First-principles data

MVS gives La4SbAs2Te (space group P2/m, No. 10) an electronic DOS in a window of about ±0.4 eV centered on the Fermi energy of 0.299 states/eV per atom.

AM05 predicts that La2InSi2 (space group P4/mbm, No. 127) has an electronic DOS in a window of about ±0.4 eV centered on the Fermi energy of 0.462 states/eV per atom.